Task: estimate the HSE06 result for V_O–2H complex near the interface of m-HfO₂(001) on a-SiO₂ (6.2 Å into the a-SiO₂ from interface 1) (remark: one site in one model; shallow levels aren't counted; the passivant doesn't stay bonded at the defect; includes a wider rearrangement of the stack).
Answer: lowest-energy charge state with the Fermi level at the valence-band maximum of monoclinic HfO₂ 4 e and defect charge state favoured when the Fermi level sits at the conduction-band minimum of m-HfO₂ 0.00 e